Computed values

At the r2SCAN with hybrid band edges level, 1L MoS2 with an amorphous AlN overlayer (remark: a learned potential made the glass; this method failed its lab check) shows an electron barrier of 1.31 eV and a hole barrier of 0.24 eV.

At the r2SCAN with HSE06 band edges level, 3C-SiC (110) with an YIr2 overlayer (remark: this method failed its lab check) shows an electron barrier of 0.59 eV and a hole barrier of 1.63 eV.

At the r2SCAN with HSE06 band edges level, β-Ga2O3 (010) with a TiRu overlayer (remark: this method failed its lab check) shows an electron barrier of 0.07 eV and a hole barrier of 4.12 eV.

At the HSE06 level, Al substituting for Si at the TiN(111)/4H-SiC(0001) interface (areal density 3.05 × 10¹⁴ cm⁻²) (remark: the Fermi level reaches a band edge; the cell has a built-in field; an idealized interface; the same calculation in r2SCAN failed its lab check on Si and Ge) shows an electron barrier of 3.11 eV and a hole barrier of 0.02 eV.

According to HSE06, Cl_i at the TiC(111)/4H-SiC(0001) interface (areal density 3.05 × 10¹⁴ cm⁻²) (remark: the cell has a built-in field; a lone dopant may differ; an idealized interface; the same calculation in r2SCAN failed its lab check on Si and Ge) has an electron barrier of 0.88 eV and a hole barrier of 2.26 eV.

According to r2SCAN+rVV10 with HSE06 band edges, Fm-3m CoSi2(111) on C2/c Ta2O5(110) (remark: this method failed a lab check: a barrier's change between two metals on one substrate) has an electron barrier of 1.18 eV and a hole barrier of 3.51 eV.

According to r2SCAN with HSE06 band edges, AlGaN2 (000-1) with a WIr overlayer (remark: this method failed its lab check) has an electron barrier of 1.88 eV and a hole barrier of 2.30 eV.

At the r2SCAN+rVV10 with HSE06 band edges level, the Sr-terminated SrHfO3 (101)/Hf (0001) interface shows an electron barrier of 1.43 eV.